DFT results

Ba12Sr3P2Te13 [Fmm2], close pair by DFT-r2SCAN (remark: doubtful: the cells may be in different spin or electronic states, so their differences needn't come from the stated change) => calculated max. energy gap near EF 1.097 eV